Calculated properties

According to GW (G0W0@r2SCAN), PbGe4O9 (lead tetragermanate) (C2, No. 5) (uniaxial [100] strain of +1.2%) has a calculated VBM–CBM gap of 5.43 eV. At the LAK level, Ru2PtAl4 (R-3m) shows a calculated VBM–CBM gap of 0.00 eV. According to r²SCAN, cubic perovskite SrNbO3 (Pm-3m) (at 5 GPa) has a calculated VBM–CBM gap of 0.00 eV. According to HSE, Cd3Hg2Se6Sn (C2, No. 5) (same cell size and shape as SnHg2Zn3Se6) has a calculated VBM–CBM gap of 0.00 eV. According to HSE, F2Hf2NbO8V (Cm, No. 8) has a calculated VBM–CBM gap of 4.66 eV. According to HISS+SOC, CuIr7 (Fm-3m, No. 225) (biaxially strained by -3% in the (001) plane, cell otherwise fixed) has a calculated VBM–CBM gap of 0.00 eV. At the r²SCAN level, Mn2SiSe4 (I-42m) (remark: doubtful: it relaxed to a cell whose proportions differ from the given one's by over 8%) shows a calculated VBM–CBM gap of 2.17 eV. According to GGA-PBEsol, As4In2SnZn (I-42m, No. 121) has a calculated VBM–CBM gap of 0.00 eV. At the HSE level, GeIn2MgO5 (P3m1, No. 156) shows a calculated VBM–CBM gap of 1.99 eV. At the LDA+U level, AmI3 (americium triiodide) (P6_3/m, No. 176) (remark: doubtful) shows a calculated VBM–CBM gap of 0.00 eV. According to PBE0, Pb2Bi2S5 (P3m1) (P3m1 order with 36% unlike pairs) (remark: doubtful) has a calculated VBM–CBM gap of 0.31 eV. According to mBEEF, BrPPbSr (R3m, No. 160) has a calculated VBM–CBM gap of 1.84 eV. According to HSE, La3Lu2O9Y (P3m1, No. 156) has a calculated VBM–CBM gap of 5.38 eV. At the DFT-LDA level, Ir2NbRu (P4/mmm, No. 123) shows a calculated VBM–CBM gap of 0.00 eV. At the HSE level, Al12NbTa3 (Im-3m, No. 229) shows a calculated VBM–CBM gap of 0.00 eV. According to HSE06+D3(BJ), Sb2O3 (P21/m) (at 4 GPa) has a calculated VBM–CBM gap of 3.38 eV. Experimentally, Sb2O3 (phase not stated) at ambient pressure has a band gap of 4.2 eV.